First-principles data

Task: estimate the r2SCAN result for a neutral Y vacancy in YIr2Si2 (I4/mmm) (Y-rich).
Answer: formation energy 4.28 eV

Q: What does r2SCAN give for Er2MnN3 (Immm)?
A: The ρ is 9.62 g/cc and the energy relative to competing phases is 44 meV/atom.

Q: What does vdW-DF3-opt2 give for the TaWS (001) surface (P4/nmm)?
A: The WF is 4.12 eV.

Q: What does r2SCAN+rVV10 give for MoZn4In7Sn4Sb15I (P1)?
A: The bulk modulus is 45 GPa.

Q: What does r2SCAN+rVV10 give for Ag2Al2Te3S (C2)?
A: The shear elastic modulus is 17 GPa and the elastic modulus is 46 GPa.

Task: estimate the r2SCAN result for LuIn(BO3)2 (R-3).
Answer: ρ 6.20 g/cc, energy relative to competing phases 4 meV/atom and cohesive energy 6.38 eV per atom

Task: estimate the r2SCAN result for Sc2RhIn (Fm-3m).
Answer: total magnetic moment per atom 0.00 Bohr magnetons per atom

Q: What does r2SCAN give for calcium orthoborate (R-3c)?
A: The surface energy weighted by Wulff facet area fractions is 0.92 J/m^2, the fractional area of the dominant set of symmetry-equivalent faces on the Wulff polyhedron is 36 %, the particle flatness (Wulff model) is 1.62, the Wulff shape elongation is 1, the equilibrium morphology sphericity is 0.90 and the 5 nm particle formation energy is -3.058 eV per atom.